DFT results

compound, case, theory, effective coordination number (ECN) of W, mean interatomic distance from W to its bonded neighbors [Å], effective coordination number (ECN) of Hf, mean interatomic distance from Hf to its bonded neighbors [Å], effective coordination number (ECN) of O, mean interatomic distance from O to its bonded neighbors [Å]
HfO2 in the non-polar Pbcn phase with W substituting on 6.25% of cation sites and cation vacancies on 3.12% of cation sites compensating the charge, "stress-free, one quasi-random Hf29W2O64 cell", r2SCAN+rVV10, 5.4, 1.896, 5.8, 2.082, 2.8, 2.062